* hexagonal molybdenum monophosphide: DFT-PBEsol in-plane ρλ product 12.44 10⁻¹⁶ Ω m², ρ0 × λ (∥ c) 9.024 10⁻¹⁶ Ω m²